When Tl2Ba2GeSe5 in I4/mcm is calculated with r2SCAN meta-GGA, the heat of formation is -1.19 eV atom⁻¹. We ran r2SCAN meta-GGA on Ba5CAs2 in Pnma and found that its volume is 33.3 Å3/atom. When Li2NiSc2O5 in R3m is calculated with r2SCAN meta-GGA, the bulk modulus K is 122 GPa. We ran r2SCAN meta-GGA on ZnAl2SiO6 in P21/c and found that its volume is 10.1 Å3/atom. When Sr3MgGeP4 in Pc is calculated with r2SCAN meta-GGA, the net magnetic moment μ is 0.00 μ_B/atom. When NiAuSn2Bi4 in P21/m is calculated with r2SCAN+rVV10, the volume is 26.6 Å3/atom. When Sc4BN5 in Cmc2_1 is calculated with r2SCAN meta-GGA, the net magnetic moment μ is 0.00 μ_B/atom. When FeCoRu2As8 in P2/m (double counting: fixed, bands: pbesol, kelvin: 600) is calculated with PBEsol+DMFT at 600 K with a fixed double counting, the smaller of the magnetic-ion shares of the valence and conduction band edge states in DMFT, taken as 0 when no gap exists or a wide band sets it is 0.00 %. We ran r2SCAN meta-GGA on Ba2SnMo2N4 in P-1 and found that its ρ_calc is 5.61 g/cm3, its energy above the lowest-energy combination of other phases is 113 meV per atom, its cohesive energy is 4.91 eV atom⁻¹ and its N(EF) is 0.27 per eV per atom. When PdGeS3 in Pmma is calculated with rev-vdW-DF2, the volume is 21.4 Å3/atom. When TmMnC in P42/mmc is calculated with r2SCAN meta-GGA (remark: 4f moments left out), the net magnetic moment μ is 0.00 μ_B/atom. We ran r2SCAN meta-GGA on KBa2Mn2As3 in Cmcm and found that its energy lowering from the most stable collinear to a spiral spin structure is 0.0 meV per magnetic atom, its spin rotation per unit length along the spiral propagation direction is 0 ° per nm and its angle away from parallel or antiparallel alignment for the spiral's nearest rotating spins is 0.00 deg.